DFT results

- N on O's site near the interface of SiO2 on the polar faces of GaN, 2.6 Å into the amorphous SiO2 from interface 2, the N face, (000-1), of GaN against SiO2, at a site bonded to 2 Si: DFT-r2SCAN (remark: one site in one model; the same calculation in HSE06 missed its lab check) (+1/0) charge transition level above the VBM of GaN 0.52 eV, (0/-1) charge transition level above the VBM of GaN 1.60 eV